{"compound": "monoclinic Li2Ca5(CO3)6·2H2O", "space_group": "P21/c, no. 14", "method": "HSE06+D3", "enthalpy of formation [eV atom⁻¹]": -2.1}
{"compound": "trigonal Ti5Pt2AuC4", "space_group": "P-3m1, no. 164", "method": "r2SCAN", "shear modulus [GPa]": 105, "Young's modulus (Y) [GPa]": 272}